First-principles data

Pd6Sb2P (P-62m)
functional: r2SCAN meta-GGA
zz component of the Sb electric-field-gradient tensor in its principal axis system: 9.40 ×10²¹ V/m²
asymmetry parameter of the electric field gradient at Sb: 0.00
magnitude of the Sb quadrupole coupling constant: 123 MHz
Sb NQR frequency ν_NQR (highest line): 37.0 MHz
zz component of the P electric-field-gradient tensor in its principal axis system: -2.36 ×10²¹ V/m²
asymmetry parameter of the electric field gradient at P: 0.00

Cs3Cu2HgCl9 (P-3m1)
functional: r²SCAN+U+rVV10
volume per atom: 25.2 Å³/atom

ZrFeNi4 (F-43m)
functional: r2SCAN meta-GGA
formation enthalpy: -0.26 eV/atom

Rb2HgNbBr6 (R-3m)
functional: r²SCAN+rVV10
mean Bader atomic volume of rubidium: 28.9 Å3
mean Bader atomic volume of mercury: 44.3 Å3
mean Bader atomic volume of niobium: 13.2 Å3
mean Bader atomic volume of bromine: 37.3 Å3

Ti3V2Mn3 (Immm)
functional: r2SCAN meta-GGA
C44: 89.3 GPa
C55: 57.7 GPa
C66: 48.8 GPa

Li4GeRuO6 (C2)
functional: r2SCAN meta-GGA
formation enthalpy: -1.91 eV/atom

BaScF5 (C2/c)
functional: r²SCAN shifted to the HSE06 gap
direct absorption onset at α = 1 μm⁻¹: 8.45 eV
calculated onset–gap separation (E_onset − E_gap): 0.06 eV
direct absorption onset at α = 10 μm⁻¹: 8.93 eV
direct optical absorption coefficient α at λ = 589 nm: 0.00 per μm
η_max of an ideal 0.5 μm thick solar cell (direct transitions only): 0.0 %

Mn3NiPd4 (Fmmm)
functional: r2SCAN meta-GGA
logarithmic volume derivative of the magnetic moment: 0.46
bulk modulus: 148 GPa

LaTe (P63/mmc)
functional: r²SCAN+rVV10
average interband contribution to Im(ε) in the 800–2500 nm range: 16

Ba3Pb(BO3)3 (R-3)
functional: r2SCAN meta-GGA
average partial charge on barium by Bader partitioning: 1.63 e
average partial charge on lead by Bader partitioning: 1.79 e
average partial charge on boron by Bader partitioning: 2.39 e
average partial charge on oxygen by Bader partitioning: -1.54 e

Ca6CuAg5 (Cmmm)
functional: r2SCAN meta-GGA
imaginary dielectric function ε_2 (interband only) at 3 eV: 4.5
imaginary dielectric function ε_2 (interband only) at 5 eV: 2.7

La2Pd4CuAs3 (P-4m2)
functional: r2SCAN meta-GGA
CIELAB lightness L*: 72
CIE 1976 a* coordinate: -1
b* coordinate in CIELAB colour space: 1
chroma in the CIE L*a*b* colour space: 1